DFT results

r²SCAN+D3(BJ) run on NbWZr2S8 (P3m1, no. 156), at 0.5 GPa finished: ΔV/V = -1.272 %
DFT (r2SCAN) run on GAG garnet, on the lattice of Gd3Ga5O12 finished: magnetic moment per atom = 1.1 μB/atom
PBEsol+DMFT run on Ca2NbN3 (C2/c, no. 15), -3% biaxial strain in the (010) plane finished: largest screened d-shell local moment in the paramagnetic phase = 0.046 μ_B, maximum instantaneous local moment of a d shell = 1.578 μ_B
DFT (LDA) run on PdPbI6 (R-3m, no. 166) (remark: without LO-TO splitting) finished: highest Γ-point phonon frequency = 191 1/cm